| Compound | Case | Theory | Remark | Core-level F 1s binding energy (from the vacuum level of the adsorbate-free surface, calibrated to one measured line) [eV] |
|---|---|---|---|---|
| non-crystalline HfO2 carrying 6.7 fluorine atoms per nm² of surface | F atom (bonded to Mo; one of 3 alike) of intact adsorbed MoF6, at a coverage of 0.84/nm² | HSE06 ΔSCF on r2SCAN+rVV10 geometries | its lab check passed, but had no case like this; one small patch, and a learned potential made the glass; the surface is metastable, as it has a lower form; a bond of the surface opens; less sure, as electrons probably drifted into a level that the hole pulls down | 690.68 |